Calculated properties

DFT-LDA gives CoZr2 in I4/mcm a density of states within about 0.2 eV of the Fermi level of 1.217 states/eV per atom. HSE predicts that ZnCuIr2 in P4mm (uniaxial strain ε = -1.5% along [100]) (remark: without LO-TO splitting) has a highest zone-center phonon frequency of 223 cm-1.